DFT results

PBEsol gives a (010) slab of Ag1 Ca1 La1 Te3 in P2_1/m (film thickness 8.7 Å) a valence band maximum below the vacuum level of 4.9 eV.
PBEsol predicts that Mg2 O8 P2 Sr1 in P-3 (remark: without LO-TO splitting) has a highest phonon wavenumber at q = 0 (without LO–TO splitting) of 1168 cm⁻¹.
LDA predicts that a neutral titanium-on-niobium antisite defect in Co3 Nb1 Ti2 in Imma (24-atom supercell) has a D(E) averaged from about 0.4 eV below to about 0.4 eV above E_F of 0.912 states/eV per atom.
PBEsol gives a (010) slab of Co1 Ni2 Te2 in Ibam (film thickness 15.5 Å) a γ_surf of 0.5 J/m2.
Measurements on Mn1 Ni3 (Cu3Au type (L1_2), Pm-3m) find a saturation moment per atom of 1.02 μB. PBEsol+SOC gives Mn1 Ni3 in I4/mmm (remark: not the ground state) a net magnetic moment μ of 0.9 Bohr magnetons per atom.
PBEsol predicts that silver replacing palladium (site 2 of 2) in Co3 Ni1 Pd4 in P-6m2 (25% Ag substitution) has a D(E) averaged from about 0.4 eV below to about 0.4 eV above E_F of 1.087 states/eV per atom, a near-E_F spin polarization of -65.65 %, a total magnetization of the cell of 7.086 Bohr magnetons and a maximum local spin moment of 1.911 Bohr magnetons.
r2SCAN+D3(BJ)-ATM predicts that a (100) slab of tetragonal double perovskite Sr2ZnWO6 (film thickness 5.5 Å) has a valence band maximum below the vacuum level of 5.1 eV.
HSE06 predicts that the (110) surface of LaYAuZn in P4mm (7.7 Å film) has a workfunction of 3.2 eV.
In experiments on bulk Tl2Te3 (C2/c), the band gap is 0.7 eV. HSE06 predicts that the (010) surface of Tl2Te3 in C2/c (9.7 Å film) has a calculated min. direct gap of 1.334 eV.
r²SCAN gives copper replacing nickel in Cd1 F6 Ni1 Rb2 in Fm-3m (substitution level 1/4) (remark: not the ground state) an a-axis lattice constant of 8.468 angstrom, an average distance from the impurity site to the 6 nearest atoms of 2.023 angstrom and a ΔV_atom/V_atom of 0.176 %.
PBEsol gives a (100) slab of Ag2 F5 Pd1 in C2/c (film thickness 10.0 Å) a workfunction of 5.5 eV.
LDA gives Ga3 In3 Se1 Te5 in Cm (remark: doubtful: it includes the strain energy of another functional's geometry) a formation energy per atom of -0.3 eV/atom.